When a neutral Al vacancy (site 4 of 6) in Ga4Al6P5Sb5 (space group P1) (40-atom cell, from the pure elements) is calculated with HSE06 (remark: doubtful: it includes the strain energy of another functional's geometry), the formation energy is 3.05 eV. When Co_Ni (site 1 of 3) in Ni7Ge (space group P-6m2, No. 187) (7.14% Co doping) is calculated with r2SCAN, the average DOS within approximately ±0.4 eV of the Fermi level is 1.025 states/eV per atom, the spin polarisation in the vicinity of the Fermi level is -62.11 %, the net spin magnetisation per cell is 9.092 μB and the maximum atom-resolved spin moment is 2.118 μB. When Tl substituting for Sn in Nb2FePtSn2 (space group Fdd2) (1 in 8) is calculated with PBEsol (remark: doubtful), the net spin magnetisation per cell is 0.908 μB. When neutral v_S (site 1 of 3) in Cd2Zn2S3Te (space group Pm, No. 6) (32 atoms per supercell) is calculated with r2SCAN, the calculated max. energy gap near EF is 1.739 eV and the calculated energy gap between occupied and unoccupied states is 1.739 eV. We ran r2SCAN on Re_Nb in ilmenite-type LN (space group R-3, No. 148) (substituted fraction x = 1/8) and found that its net spin magnetisation per cell is 2 μB. We ran LDA on YZn4Ga2(110) (space group Cmmm, No. 65) (film thickness 7.7 Å) and found that its average DOS within approximately ±0.2 eV of the Fermi level is 0.354 states/eV per atom. When W substituting for Ni in L10 NiPt (space group P4/mmm) (1 in 16) is calculated with r2SCAN, the lattice constant a is 2.709 Å, the unit-cell parameter c is 3.612 Å, the doped-site bond distance d_avg, averaged over the 12 nearest neighbours is 2.663 Å and the change in average atomic volume is 1.064 %. When Ti2Pd2Ag(100) (space group P4/mbm, No. 127) (film thickness 11.1 Å) is calculated with optB88-vdW, the average DOS within approximately ±0.2 eV of the Fermi level is 1.305 states/eV per atom. We ran vdW-DF-cx on LaRhP (space group I4_1md, No. 109) and found that its average DOS within approximately ±0.2 eV of the Fermi level is 0.567 states/eV per atom. When Co_In in InN (indium(III) nitride) (substituted fraction x = 1/18) is calculated with PET-OMat-S (machine-learned potential), the ΔE_sub is 1.92 eV. We ran TM on kagome-staircase nickel orthovanadate (remark: doubtful: it includes the strain energy of another functional's geometry) and found that its E_f is -1.72 eV atom⁻¹. When neutral v_Pt in RhPt3Sb8 (space group R-3, No. 148) (24 atoms per supercell) is calculated with r2SCAN, the average DOS within approximately ±0.4 eV of the Fermi level is 0.389 states/eV per atom. We ran PBEsol on La3AlS6 (space group R3, No. 146) and found that its incompressibility is 60 GPa. When the (100) surface of NiAl2 (space group I4/mmm) (10.0 Å film) is calculated with PBEsol, the γ_surf is 1.71 J m⁻². When Sc4CSe3 (space group I4/mmm) is calculated with PET-OMat-S (machine-learned potential), the elastic constant C44 is 38.02 GPa, the largest normal-mode wavenumber at the simulation cell's Brillouin-zone center is 548.1 1/cm, the Poisson's ratio from the Hill-averaged bulk and shear moduli is 0.248, the longitudinal sound speed in the polycrystalline material is 5.668 km/s, the polycrystalline transverse sound velocity is 3.282 km/s and the Debye temperature ΘD from the average sound velocity is 406.5 K. When neutral v_S (next to 5 Pb and 1 Sn) in Pb3SnS4 (space group P2_1/m, No. 11) (32-atom supercell, elemental reference states) is calculated with r2SCAN+rVV10 (remark: doubtful: it includes the strain energy of another functional's geometry), the formation energy is 2.53 eV.